{"formula": "bare Cu2O(111)", "case": "surface Cu atom (bonded to O; 0.9 Å below the adsorbate-free surface's top heavy atom; one of 4 alike) beside reacted GaMe3 (split into C2H6Ga (on O) and CH3O (with O from the slab, with no bond to the surface)), coverage 0.81 per nm²", "xc": "r2SCAN ΔSCF on r2SCAN+rVV10 geometries", "remark": "its lab check passed, but had no case like this; another termination may be more stable; the surface is metastable, as it has a lower form; includes a rearrangement of the slab; its calibration, in a metal, may not carry over; other products may be lower; less sure for a transition metal in a compound", "core-level Cu 2p3/2 binding energy (from the vacuum level of the adsorbate-free surface, calibrated to one measured line) [eV]": 937.41}
{"formula": "bare Cu(111) slab", "case": "surface Cu atom (bonded to 9 Cu, and to 2 C of the adsorbate; 0.2 Å above the adsorbate-free surface's top heavy atom) beside intact adsorbed tricarbonyl(1,3-cyclohexadiene)ruthenium, surface concentration Γ = 1.14 nm⁻²", "xc": "PBEsol ΔSCF on r2SCAN+rVV10 geometries", "remark": "its lab check passed, but had no case like this; partly dissociated, with a bond stretched by over 18%; at best metastable, as a reacted form is lower", "core-level Cu 2p3/2 binding energy (from the Fermi level, calibrated to one measured line) [eV]": 932.64, "core-level Cu 2p3/2 binding-energy shift (relative to the substrate's own line) [eV]": -0.17}